First-principles data

* monoclinic LiTl₁₁Pa₄F₃₂ (Pm, No. 6): PBE0 mean atomic volume 19.6 Å³ per atom
* hexagonal ThRuGaH₂ (P6₃/mmc, No. 194): r2SCAN E_f -0.58 eV per atom
* monoclinic NiTi₂S₄ (C2/m, No. 12): r2SCAN E_f -1.33 eV per atom
* chalcopyrite InAlAs2 (I-42d): HSE06 calculated minimum direct band gap 1.57 eV, calculated SOC-corrected band gap 1.47 eV, volumetric mass density 4.76 g/cm3, energy above the convex hull of competing phases 3 meV/atom
* CoRuP2 (P21/m): r2SCAN mean atomic volume 12.5 Å³ per atom
* triclinic Ca₁₅Ge₈SiO₃₂ (P1, No. 1), neutral Ge-site vacancy (V_Ge): r²SCANh change in total supercell magnetisation on introducing a vacancy 0.00 Bohr magnetons
* monoclinic SrBi₂O₄ (C2/m, No. 12): HSE06 E_f -1.69 eV per atom
* tetragonal RbNb₂W₁₃Bi₂ (P4/nmm, No. 129): r²SCAN+rVV10 E_f 0.01 eV per atom